First-principles data

| crystal | space group | case | functional | remark | result |
|---|---|---|---|---|---|
| stannite Cu2CdSiTe4 | I-42m | - | strained cells' levels (r2SCAN, without spin-orbit coupling) | - | holes' deformation potential 2.1 eV |
| tetragonal Th₄Ge₃S | #139 | - | r2SCAN, from the optical spectrum | - | plasma energy of the free electrons 3.46 eV |
| orthorhombic Sc₅Pt₄Ge₆ | #71 | - | r²SCAN | - | net magnetic moment 0.00 μB/atom |
| orthorhombic NaPd₂AuSi₂ | #74 | (130) face | r²SCAN | - | surface energy 0.93 J/m2 |
| CdSiN2 | Pna21 | reaction: release_N2 | the RPA on a reaction (on r2SCAN's orbitals) | - | energy to give off N2 by the RPA -0.40 eV per molecule |
| tetragonal ordered InSb₀.₅As₀.₅ | #115 | - | r2SCAN+rVV10, with independent particles | - | film's extinction coefficient k at 193 nm 2.25; film's refractive index n at 193 nm 0.93; thickness for an optical density of 3 at 193 nm 50 nm |
| monoclinic AgMg₂InSe₄ | #8 | (111) face | r2SCAN+rVV10 | - | surface energy 0.56 J/m2 |
| monoclinic SnS₂O₆F₂ | #14 | - | PBE0 | - | net magnetic moment 0.00 μB/atom |
| rhombohedral CdAlBiTe | #160 | - | HSE | - | theoretical band gap 0.65 eV |
| Sc6Ni2Si | P-62m | - | r²SCAN | the magnetic order is undecided | largest atomic moment 0.11 μB; magnetisation 0.09 T; size of the spin polarisation at Fermi level 7 %; lead of parallel spins over the best other order 3 meV per magnetic atom |
| trigonal Sc₄Cr₂O₉ | #165 | - | r²SCAN | - | net magnetic moment 0.00 μB/atom |
| SiPN3 | P21 | - | HSE | - | volume 11.2 Å³/atom |
| InV2O5 | Cmcm | - | r²SCAN | - | free path beyond which half of the heat is carried at 300 K by the Boltzmann equation in r2SCAN 23.7 nm; share of the heat-carrying phonons' scattering that is by four-phonon collisions at 300 K by the Boltzmann equation in r2SCAN 10.2 %; share of the lattice thermal conductivity in r2SCAN at 300 K that is left in grains of 50 nm 63 % |
| YScSe2 | R3m | - | r2SCAN+rVV10 | - | formation energy -1.93 eV/atom |
| monoclinic Rb₂TeS₄ | #12 | - | HSE06, on the structure from r2SCANh, of the electrons alone, at long wavelengths | - | refractive index in HSE06 2.289; birefringence in HSE06 0.868 |
| orthorhombic Mn₃Pt₅ | #65 | (001) face | r²SCAN | - | surface energy 2.07 J/m2 |
| triclinic AuSeO₃ | #2 | - | r2SCAN+rVV10 | - | bulk modulus 32 GPa |
| Sr3Zn4 | Immm | - | r²SCAN | - | density 4.32 g/cm³; energy above competing phases 2 meV/atom; cohesive energy 1.83 eV/atom; states at Fermi level 0.90 per eV per atom |
| Zn6VO4(PO4)3 | P1 | - | r²SCAN | - | bulk modulus 35 GPa |
| tetragonal Nb₄CrSi₃ | #140 | - | G0W0 from r2SCAN | - | lifetime of electrons at 2 eV by G0W0 7.0 fs; inelastic mean free path of electrons at 2 eV by G0W0 1.1 nm; inelastic mean free path of electrons at 5 eV by G0W0 0.5 nm; lifetime of holes at 2 eV by G0W0 6.6 fs; inelastic mean free path of holes at 2 eV by G0W0 0.9 nm |
| monoclinic BiSb₃Te₆ | #6 | temperature: 300, bands: hse06 | Boltzmann transport at a constant relaxation time (r2SCAN's bands fitted to HSE06's, with spin-orbit coupling) | - | Seebeck coefficient without doping at 300 K 45 μV/K |
| triclinic Ca₃Al₃N₅ | #2 | (101̄) face | r²SCAN | - | semilocal ionisation energy 3.33 eV; semilocal electron affinity 0.15 eV |
| rhombohedral Ca₃Ag₄ | #148 | - | r2SCAN, intrinsic part, bands filled at 300 K | - | spin Hall conductivity in r2SCAN with the spin along its own flow 73 ħ/e S/cm; spin Hall conductivity in r2SCAN -115 ħ/e S/cm |
| orthorhombic LiCaP | #62 | (210) face | r²SCAN | - | surface energy 0.85 J/m2 |